orthorhombic HfMoN<sub>2</sub> (Pmm2, No. 25) / DFT (PBEsol) / average volume per atom: 10.7 Å^3/atom
tetragonal CsNbO<sub>3</sub> (P4mm, No. 99) / HSE06@PBE / calculated E<sub>gap</sub>: 3.53 eV
trigonal CrHfN<sub>2</sub> (P3m1, No. 156), with the lattice vectors of HfWN<sub>2</sub> / DFT (PBEsol) / magnetization M: 0.62 μB per atom
orthorhombic CaMnO<sub>6</sub>SrTi (Pmmm, No. 47) / DFT (PBEsol) / lattice constant a: 3.828 Å / lattice parameter b: 5.364 Å / lattice parameter c: 5.376 Å / D<sub>calc</sub>: 4.912 g/cm3 / avg. NN distance r<sub>NN</sub>: 2.043 Å